We ran B2GP-PLYP-D3(BJ)//ωB97X-D3(BJ) on the gas-phase dissociative ionization e⁻ + Sn(NH2)3 → Sn(NH2)2⁺ + NH2 + 2 e⁻ (remark: not checked against measurements) and found that its thermodynamic energy threshold E_thr at 0 K is 9.60 eV.

When the gas-phase ion-pair formation e⁻ + SeMe(iPr) → Se(iPr)⁻ + CH3⁺ + e⁻ is calculated with PBE0-D3(BJ)//ωB97X-D3(BJ) (remark: not checked against measurements), the thermodynamic energy threshold E_thr at 0 K is 10.83 eV.

When electron-impact ion-pair formation from gas-phase LaF2 giving LaF⁺ and F⁻ is calculated with B2GP-PLYP-D3(BJ)//ωB97X-D3(BJ) (remark: not checked against measurements), the thermodynamic energy threshold E_thr at 0 K is 8.85 eV.

When the dissociative (e,2e) reaction of gas-phase WH2Cl leading to neutral WHCl and the H⁺ ion is calculated with r²SCAN-D4//ωB97X-D3(BJ) (remark: not checked against measurements), the thermodynamic energy threshold E_thr at 0 K is 16.56 eV.

When the gas-phase dissociative electron attachment e⁻ + AlH2(iBu) → AlH2 + iBu⁻ is calculated with r²SCAN-D4//ωB97X-D3(BJ) (remark: not checked against measurements), the thermodynamic energy threshold E_thr at 0 K is 3.10 eV.

When the dissociative (e,2e) reaction of gas-phase MoCl5(AsH3) leading to neutral MoCl4(AsH3) and the Cl⁺ ion is calculated with ωB97M-V//ωB97X-D3(BJ) (remark: not checked against measurements), the thermodynamic energy threshold E_thr at 0 K is 14.60 eV.

We ran PBE0-D3(BJ)//ωB97X-D3(BJ) on the gas-phase dissociative electron attachment e⁻ + TiCl(NMe2)2 → TiCl(NMe2) + NMe2⁻ (remark: not checked against measurements) and found that its thermodynamic energy threshold E_thr at 0 K is 3.02 eV.

We ran PBE0-D3(BJ)//ωB97X-D3(BJ) on the gas-phase electron–RuI4 collision process yielding the RuI3⁺ fragment ion, a neutral I atom and 2 free electrons (remark: not checked against measurements; includes a large, rough spin-orbit shift; a ground state's spin is unsure) and found that its thermodynamic energy threshold E_thr at 0 K is 10.09 eV.

When the gas-phase dissociative ionization e⁻ + RuO2(OH) → RuO(OH)⁺ + O + 2 e⁻ is calculated with PBE0-D3(BJ)//ωB97X-D3(BJ) (remark: not checked against measurements), the thermodynamic energy threshold E_thr at 0 K is 13.08 eV.

We ran ωB97M-V//ωB97X-D3(BJ) on the dissociative (e,2e) reaction of gas-phase TaF3Cl leading to neutral TaF2Cl and the F⁺ ion (remark: not checked against measurements) and found that its thermodynamic energy threshold E_thr at 0 K is 23.14 eV.

When the gas-phase dissociative ionization e⁻ + GeH2(vinyl) → GeH2⁺ (as loosely held pieces) + C2H3 + 2 e⁻ is calculated with CCSD(T)//ωB97X-D3(BJ) (remark: not checked against measurements), the thermodynamic energy threshold E_thr at 0 K is 11.44 eV.

We ran B2GP-PLYP-D3(BJ)//ωB97X-D3(BJ) on the gas-phase dissociative electron attachment e⁻ + RuMeCl → RuCl⁻ + CH3 (remark: not checked against measurements; a ground state's spin is unsure) and found that its thermodynamic energy threshold E_thr at 0 K is 0.77 eV.

When the gas-phase ion-pair formation e⁻ + ZnCpEt → ZnEt⁺ + Cp⁻ + e⁻ is calculated with r²SCAN-D4//ωB97X-D3(BJ) (remark: not checked against measurements), the thermodynamic energy threshold E_thr at 0 K is 8.29 eV.

When the gas-phase dissociative electron attachment e⁻ + IrBr → Ir⁻ + Br is calculated with r²SCAN-D4//ωB97X-D3(BJ) (remark: not checked against measurements), the thermodynamic energy threshold E_thr at 0 K is 1.65 eV.

When gas-phase dissociative attachment (e + BCl(NH3) → NH3 + BCl⁻) is calculated with PBE0-D3(BJ)//ωB97X-D3(BJ) (remark: not checked against measurements), the thermodynamic energy threshold E_thr at 0 K is 0.26 eV.

We ran r²SCAN-D4//ωB97X-D3(BJ) on the gas-phase dissociative electron attachment e⁻ + VMe4 → VMe3⁻ + CH3 (remark: not checked against measurements) and found that its thermodynamic energy threshold E_thr at 0 K is 1.34 eV.

When the gas-phase dissociative electron attachment e⁻ + n-C6H14 → CH3CH2CHCH2CH2CH3 + H⁻ (parent molecule: hexane) is calculated with r²SCAN-D4//ωB97X-D3(BJ) (remark: not checked against measurements), the thermodynamic energy threshold E_thr at 0 K is 3.25 eV.

When the gas-phase dissociative ionization e⁻ + Te(iPr)2 → Te(iPr) + iPr⁺ + 2 e⁻ is calculated with r²SCAN-D4//ωB97X-D3(BJ) (remark: not checked against measurements; a structure keeps a stray imaginary mode), the thermodynamic energy threshold E_thr at 0 K is 9.24 eV.

When the gas-phase DEA reaction BFBr + e⁻ → BBr⁻ + F is calculated with ωB97M-V//ωB97X-D3(BJ) (remark: not checked against measurements), the thermodynamic energy threshold E_thr at 0 K is 5.28 eV.

When the gas-phase dissociative ionization e⁻ + SiMe(NH2) → Si(NH2) + CH3⁺ + 2 e⁻ is calculated with PBE0-D3(BJ)//ωB97X-D3(BJ) (remark: not checked against measurements), the thermodynamic energy threshold E_thr at 0 K is 13.00 eV.

When dissociative electron capture by gaseous GeH2(GeH3) to give GeH(GeH3) + H⁻ is calculated with B2GP-PLYP-D3(BJ)//ωB97X-D3(BJ) (remark: not checked against measurements), the thermodynamic energy threshold E_thr at 0 K is 1.95 eV.

When the Ni(C2H4)(CO)2⁻ + CO⁺ ion-pair channel of gas-phase Ni(C2H4)(CO)3 under electron impact is calculated with ωB97M-V//ωB97X-D3(BJ) (remark: not checked against measurements), the thermodynamic energy threshold E_thr at 0 K is 14.60 eV.

When the gas-phase dissociative ionization e⁻ + HfCp(OMe) → HfCp⁺ + OCH3 + 2 e⁻ is calculated with B2GP-PLYP-D3(BJ)//ωB97X-D3(BJ) (remark: not checked against measurements; a ground state's spin is unsure), the thermodynamic energy threshold E_thr at 0 K is 11.32 eV.

When the gas-phase ion-pair formation e⁻ + Si(nBu)Cl2 → SiCl2⁻ + nBu⁺ (rearranged) + e⁻ is calculated with PBE0-D3(BJ)//ωB97X-D3(BJ) (remark: not checked against measurements), the thermodynamic energy threshold E_thr at 0 K is 7.79 eV.

We ran B2GP-PLYP-D3(BJ)//ωB97X-D3(BJ) on the gas-phase dissociative electron attachment e⁻ + ZnMe(OSiMe3) → Zn(OSiMe3)⁻ + CH3 (remark: not checked against measurements) and found that its thermodynamic energy threshold E_thr at 0 K is 1.30 eV.

When the gas-phase dissociative ionization e⁻ + Si(SiMe3)Cl2 → Si(SiMe3)Cl + Cl⁺ + 2 e⁻ is calculated with r²SCAN-D4//ωB97X-D3(BJ) (remark: not checked against measurements), the thermodynamic energy threshold E_thr at 0 K is 17.08 eV.

We ran PBE0-D3(BJ)//ωB97X-D3(BJ) on the gas-phase DEA reaction IrF5 + e⁻ → IrF4⁻ + F (remark: not checked against measurements) and found that its thermodynamic energy threshold E_thr at 0 K is -2.15 eV.

We ran ωB97M-V//ωB97X-D3(BJ) on the gas-phase dissociative electron attachment e⁻ + Al(CF3)Cl2 → Al(CF3)Cl⁻ + Cl (remark: not checked against measurements) and found that its thermodynamic energy threshold E_thr at 0 K is 2.55 eV.

We ran ωB97M-V//ωB97X-D3(BJ) on the gas-phase ion-pair formation e⁻ + RhH(PF3)2 → Rh(PF3)2⁺ + H⁻ + e⁻ (remark: not checked against measurements) and found that its thermodynamic energy threshold E_thr at 0 K is 9.53 eV.

We ran PBE0-D3(BJ)//ωB97X-D3(BJ) on the gas-phase dissociative ionization e⁻ + SnHEt3 → SnEt3⁺ + H + 2 e⁻ (remark: not checked against measurements) and found that its thermodynamic energy threshold E_thr at 0 K is 9.16 eV.

When the gas-phase dissociative ionization e⁻ + Al(iPr)Cl2 → Al(iPr)Cl + Cl⁺ + 2 e⁻ is calculated with B2GP-PLYP-D3(BJ)//ωB97X-D3(BJ) (remark: not checked against measurements), the thermodynamic energy threshold E_thr at 0 K is 17.89 eV.

We ran B2GP-PLYP-D3(BJ)//ωB97X-D3(BJ) on the gas-phase dissociative electron attachment e⁻ + InMe(nPr) → InMe⁻ + nPr (remark: not checked against measurements) and found that its thermodynamic energy threshold E_thr at 0 K is 0.75 eV.